Calculated properties

At the DFT-PBEsol level, a neutral Br vacancy (23-fold site) in Br2H12Sr7 (P-6, No. 174) (63-atom cell, from the pure elements) (remark: doubtful: a label or description may not fit the structure that was computed) shows an E_f of 4.02 eV.
At the r2SCAN+SOC level, a neutral Pd vacancy (next to 2 Ag, 8 Pd and 2 Pt) in AgPd6Pt (P4/mmm, No. 123) (32-atom cell, from the pure elements) (remark: doubtful: it includes the strain energy of another functional's geometry) shows an E_f of 1.26 eV.
According to PET-OMAD-S (machine-learned potential), a neutral C vacancy (next to 4 Al and 2 Hf) in AlC2Hf (P4/mmm, No. 123) (32-atom cell, from the pure elements) has an E_f of -2.76 eV.
At the DFT-HSE06 level, a neutral O vacancy in OY3Zr (Pm-3m, No. 221) (40-atom cell, from the pure elements) (remark: doubtful: it includes the strain energy of another functional's geometry) shows an E_f of 5.72 eV.
According to DFT-r2SCAN, a neutral Ni-on-Ti antisite in Ni9Sc2Ti (P4/mmm, No. 123) (48-atom cell, from the pure elements) has an E_f of 2.38 eV.
At the PET-MAD-S 1.6 (machine-learned potential) level, a neutral N interstitial in MgAu6In (P-6m2) (24-atom cell, from the pure elements) shows an E_f of 2.54 eV.
At the N12 level, a neutral Al-on-N antisite (site 2 of 2) in AlN3Zr4 (P63/mmc, No. 194) (48-atom cell, from the pure elements) (remark: doubtful: it includes the strain energy of another functional's geometry) shows an E_f of 6.16 eV.
At the SevenNet-l3i5 (machine-learned potential) level, a neutral Ge vacancy (next to 1 Si and 3 Sn) in ordered Si0.5Ge0.1875Sn0.3125 (P1, No. 1) (32-atom cell, from the pure elements) shows an E_f of 1.13 eV.